First-principles data

Task: estimate the HSE06 result for a nitrogen–tin defect pair (N_O–Sn_Ga) in β-Ga2O3 (global-minimum configuration found for each charge state) (remark: its two charges lie on unlike sites or axes; not checked against measurements).
Answer: trap level E_t − E_v (+/0) 1.72 eV, ∂(ε(+1/0) − E_VBM)/∂P 4 meV/GPa and linear pressure coefficient of E_CBM − ε(+1/0) 43 meV/GPa

Q: What does HSE06 give for a titanium–oxygen defect pair (Ti_Si–O_i) in 4H-SiC (global-minimum configuration found for each charge state) (remark: not checked against measurements)?
A: The trap level E_t − E_v (+/0) is 0.13 eV, the ∂(ε(+1/0) − E_VBM)/∂P is 4 meV/GPa and the linear pressure coefficient of E_CBM − ε(+1/0) is -2 meV/GPa.

Q: What does DD-RSH-CAM give for interstitial W in MgZnSe2 (space group P-4m2) (an ordered alloy) (remark: a lower state may be missing; spin-orbit coupling matters here, and is left out; less sure for a partly filled d or f shell; a charge may not be stable; this method missed its lab check)?
A: The trap level E_t − E_v (0/−) is 3.67 eV and the trap depth E_c − E_t (0/−) is 0.08 eV.

Task: estimate the HISS result for a hafnium–vacancy defect pair (Hf_Si–V_N) in β-Si3N4 (N site, CN = 3 (Si), d_avg = 1.73 Å, M = 1 μB (q = +2), 0 μB (q = +1)) (remark: one charge is never the lowest (negative U); this method missed its lab check).
Answer: trap level E_t − E_v (2+/+) 0.68 eV and trap depth E_c − E_t (2+/+) 5.95 eV

Q: What does DD-RSH-CAM give for Pt on Ce's site in ceria (CeO2) (space group Fm-3m) (remark: spin-orbit coupling matters here, and is left out; less sure for a partly filled d or f shell; r2SCAN misplaces the host's 4f levels)?
A: The trap level E_t − E_v (2+/0) is 2.06 eV, the trap depth E_c − E_t (2+/0) is 3.08 eV, the trap level E_t − E_v (0/2−) is 2.14 eV and the trap depth E_c − E_t (0/2−) is 2.99 eV.

Q: What does DD-r2SCAN give for lead replacing magnesium (Pb_Mg) in MgO (N↑ − N↓ equivalent to 0 μB at q = +2 and 1 μB at q = +1)?
A: The trap level E_t − E_v (2+/+) is 4.11 eV and the trap depth E_c − E_t (2+/+) is 4.51 eV.

Task: estimate the HSE06 result for carbon replacing aluminum (C_Al) in AlN (N↑ − N↓ equivalent to 0 μB at q = +1 and 1 μB at q = 0).
Answer: trap level E_t − E_v (+/0) 3.91 eV and trap depth E_c − E_t (+/0) 1.69 eV

Q: What does r2SCAN with HSE06 band edges give for cerium replacing silicon (Ce_Si) in zinc blende GeSi (remark: not converged with the cell's size; less sure for a partly filled d or f shell; a charge may not be stable; not checked against measurements)?
A: The trap level E_t − E_v (+/0) is 0.51 eV, the trap depth E_c − E_t (+/0) is 0.58 eV, the trap level E_t − E_v (0/−) is 0.57 eV and the trap depth E_c − E_t (0/−) is 0.53 eV.

Task: estimate the DD-RSH-CAM result for potassium replacing tantalum (K_Ta) in orthorhombic Ta3N5 (8f position, CN = 6 (N), average neighbour distance 2.09 Å).
Answer: trap level E_t − E_v (2+/2−) 1.48 eV, trap depth E_c − E_t (2+/2−) 0.83 eV, trap level E_t − E_v (2−/4−) 2.00 eV and trap depth E_c − E_t (2−/4−) 0.31 eV

Q: What does r2SCAN give for Ta on Hf's site next to interstitial H in monoclinic HfO2 (space group P21/c) (in its lowest form at each charge) (remark: not checked against measurements)?
A: The trap level E_t − E_v (0/−) is 4.25 eV, the ∂(ε(0/-1) − E_VBM)/∂P is 23 meV/GPa and the linear pressure coefficient of E_CBM − ε(0/-1) is -17 meV/GPa.

Q: What does r2SCAN+rVV10 with HSE06 band edges give for tantalum replacing aluminum (Ta_Al) in cubic Al4Sb3As (space group P-43m, cubic) (ordered alloy) (remark: spin-orbit coupling matters here, and is left out; less sure for a partly filled d or f shell)?
A: The trap level E_t − E_v (+/0) is 0.56 eV and the trap depth E_c − E_t (+/0) is 0.86 eV.

Q: What does DD-RSH-CAM give for aluminum replacing lanthanum (Al_La) in hexagonal La2O3 (space group P-3m1, trigonal) (remark: r2SCAN misplaces the host's 4f levels; the carriers may be the host's own; a charge may not be stable; the host's gap may be too wide)?
A: The trap level E_t − E_v (3+/2+) is 1.49 eV, the trap depth E_c − E_t (3+/2+) is 4.74 eV, the trap level E_t − E_v (2+/0) is 1.85 eV and the trap depth E_c − E_t (2+/0) is 4.39 eV.

Q: What does rev-vdW-DF2 give for Pd_i (intralayer) in free-standing monolayer 2H-MoSe2 (remark: the same atoms are lower as another defect; such values missed their lab check)?
A: The trap level E_t − E_v (0/−) is 1.47 eV, the trap depth E_c − E_t (0/−) is 0.02 eV, the CTL (0/-1) w.r.t. vacuum is -4.06 eV, the trap level E_t − E_v (−/2−) is 2.03 eV, the trap depth E_c − E_t (−/2−) is -0.53 eV and the CTL (-1/-2) w.r.t. vacuum is -3.51 eV.

Task: estimate the r2SCAN with HSE06 band edges result for Pt on In's site in wurtzite InN (space group P63mc) (remark: an unsure finite-size correction; spin-orbit coupling matters here, and is left out; less sure for a partly filled d or f shell; a lower state may be missing; this method missed its lab check).
Answer: trap level E_t − E_v (3+/2+) 0.39 eV and trap depth E_c − E_t (3+/2+) 0.29 eV

Task: estimate the HSE06 result for rhenium replacing indium (Re_In) in cubic InAl3P4 (space group P-43m, cubic) (ordered alloy) (remark: spin-orbit coupling matters here, and is left out; less sure for a partly filled d or f shell; a charge may not be stable; the host's gap may be too narrow).
Answer: trap level E_t − E_v (2+/+) 0.28 eV and trap depth E_c − E_t (2+/+) 2.12 eV

Task: estimate the r2SCAN+rVV10 result for substitutional Pb on the Te site in freestanding 2H-MoTe2 monolayer (remark: such values missed their lab check).
Answer: trap level E_t − E_v (+/0) 0.00 eV, trap depth E_c − E_t (+/0) 1.18 eV, CTL (+1/0) w.r.t. vacuum -5.08 eV, trap level E_t − E_v (0/−) 0.85 eV, trap depth E_c − E_t (0/−) 0.33 eV and CTL (0/-1) w.r.t. vacuum -4.23 eV